DFT results

At the PBEsol level, CoNi2Al [R-3m] shows an average DOS within approximately ±0.2 eV of the Fermi level of 0.947 states/eV per atom, an average electron speed at the Fermi level of 2.955 10⁵ m/s, a spin polarisation of the electronic states near the Fermi level of -43.16 %, a Hill shear modulus of 84.56 GPa, a Hill Young's modulus EH of 220.6 GPa and a C11 of 307.1 GPa.